UTa2B6 in P6/mmm | r²SCAN | cell volume per atom: 9.8 A^3/atom
BaCaCu in R-3m | r²SCAN | cell volume per atom: 37.8 A^3/atom
Fe4Ba4O11 in Cm, No. 8 | r²SCAN | cell volume per atom: 14.0 A^3/atom
Zn4CuLa2 in P4/nmm, No. 129 | r²SCAN | cell volume per atom: 20.4 A^3/atom
cadmium phosphorus triselenide (Cd2P2Se6) in R-3, No. 148 | r²SCAN | cell volume per atom: 26.2 A^3/atom
Co2TeO6 in C2/m | r²SCAN+U+rVV10 | cell volume per atom: 10.4 A^3/atom
Mg5Cu4S7 in P-3m1, No. 164 | r²SCAN | cell volume per atom: 16.2 A^3/atom
ordered BaHf0.5Zr0.5O3 in P4/mmm, No. 123 | r²SCAN | cell volume per atom: 14.7 A^3/atom
actinium iodide (AcI3) in P63/m, No. 176 | r²SCAN+rVV10 | cell volume per atom: 42.0 A^3/atom
Tl2Au3Se2Br in C2/m | r²SCAN+rVV10 | cell volume per atom: 28.6 A^3/atom
ordered Rb0.5Na0.5PaSe3 in P-31m, No. 162 | r²SCAN+rVV10 | cell volume per atom: 34.6 A^3/atom
WSnNiO6 in P312, No. 149 | r²SCAN+U | cell volume per atom: 11.4 A^3/atom
Mn2FrAs2 in I4/mmm, No. 139 | r²SCAN | cell volume per atom: 27.5 A^3/atom
Mn2Cu2SrS4 in P2/m, No. 10 | r²SCAN | cell volume per atom: 20.8 A^3/atom
SrAl2P2 in P63/mmc | HSE06 | cell volume per atom: 22.7 A^3/atom
Ir2K6O7 in C2/m, No. 12 | r²SCAN | cell volume per atom: 19.5 A^3/atom